Calculated properties

| Crystal | Space group | Method | Remark | DFT-RPBE O₂ dissociation barrier starting from the gas-phase molecule [eV] |
|---|---|---|---|---|
| Cu₇Ge(101̄0) | P6̄m2, No. 187 | RPBE | on the Cu side of (10−10), nearest to Cu | 0.01 |
| CuGeAsSe(0001) | R3m, No. 160 | RPBE | on the As side of (0001), next to As and Ge | 1.50 |